| Formula | Symmetry | Case | Theory | Result |
|---|---|---|---|---|
| CoGaU (112̄1) surface | No. 189 | top layer CoGa, then U and, on the other side, top layer 2 Co, then 2 U | r2SCAN | mean surface energy γ 1.50 J/m^2; mean surface stress (fxx + fyy)/2 (tension positive) 1.3 N/m |
| BeMgP₄Si₂ (110) surface | No. 82 | top layer MgSiP₂, then P and, on the other side, top layer P, then BeSi | r2SCAN | mean surface energy γ 0.96 J/m^2; onset of empty surface states below the bulk CB edge 0.47 eV; mean surface stress (fxx + fyy)/2 (tension positive) 1.0 N/m |
| tetragonal CaSi₂ (001) surface | - | top layer half a layer of Si, then Si and, on the other side, top layer half a layer of Si, then Ca | r2SCAN | mean surface energy γ 1.09 J/m^2; mean surface stress (fxx + fyy)/2 (tension positive) 2.2 N/m |
| Ge₃Pt₂ (100) surface | No. 62 | top layer Pt, then Ge, Ge and Pt and, on the other side, top layer Ge, then Ge and Pt | r2SCAN | mean surface energy γ 1.38 J/m^2; mean surface stress (fxx + fyy)/2 (tension positive) 0.4 N/m |
| Co3CdN | Pm-3m | (111) surface, ending in Co3Cd over N and, on the other side, ending in N over Co3Cd | r2SCAN | mean surface energy γ 1.52 J/m^2; mean surface stress (fxx + fyy)/2 (tension positive) 1.2 N/m |
| Ga₂LaRh₂ (001) surface | No. 129 | top layer half a layer of La, then Ga and, on the other side, top layer half a layer of La, then Rh | r2SCAN | mean surface energy γ 1.49 J/m^2; mean surface stress (fxx + fyy)/2 (tension positive) 1.1 N/m |
| fluorite-type PtGa2 | Fm-3m | (100) surface, ending in 2 Ga over Pt and, on the other side, ending in Pt over 2 Ga | r2SCAN | mean surface energy γ 1.41 J/m^2; mean surface stress (fxx + fyy)/2 (tension positive) 0.2 N/m |
| BaLi₄ (101̄1) surface | No. 194 | top layer Li, then Li and 2 Li and, on the other side, top layer Li, then 2 Li | r2SCAN | mean surface energy γ 0.41 J/m^2; mean surface stress (fxx + fyy)/2 (tension positive) 0.2 N/m |
| Al₄Gd₄O₁₁ (001) surface | No. 6 | top layer 2 O, then Gd and Al₂O and, on the other side, top layer 2 O, then Gd, Al₂O and O | r2SCAN | mean surface energy γ 1.53 J/m^2; onset of empty surface states below the bulk CB edge 0.60 eV; mean surface stress (fxx + fyy)/2 (tension positive) 1.7 N/m |
| Mg₂MnTe₃ (331̄) surface | No. 9 | top layer Mg₂MnTe₃, then Mg₂MnTe₃ | r2SCAN+rVV10 | mean surface energy γ 0.48 J/m^2; mean surface stress (fxx + fyy)/2 (tension positive) 0.2 N/m |
| As₄CdSn₂Zn (001) surface | No. 82 | top layer half a layer of As, then ZnSn and, on the other side, top layer half a layer of As, then CdSn | r2SCAN+rVV10 | mean surface energy γ 0.80 J/m^2; mean surface stress (fxx + fyy)/2 (tension positive) 1.0 N/m |
| Si₂TeZr₅ (110) surface | No. 140 | top layer half a layer of Zr, then Zr₂Te₂ and, on the other side, top layer half a layer of Zr, then Si | r2SCAN | mean surface energy γ 1.93 J/m^2; mean surface stress (fxx + fyy)/2 (tension positive) 1.9 N/m |